Simulation summary

HSE06 ΔSCF on r²SCAN+rVV10 geometries gives a C atom (in C13H17Hf; bonded to 3 C and Hf; one of 2 alike) of the adsorbed product of the step O-H* + Hf(MeCp)2Me(OMe) → O-Hf(MeCp)2Me* + MeOH on silanol-terminated SiO2 (α-cristobalite, (101) face) with 4.9 single ≡Si–OH sites per nm² (at a coverage of 0.61/nm²) (remark: not checked against measurements; the product may have lower forms) a core-level C 1s binding-energy shift (relative to C bonded to 3 C and Hf in gaseous Hf(MeCp)2Me(OMe)) of 0.26 eV.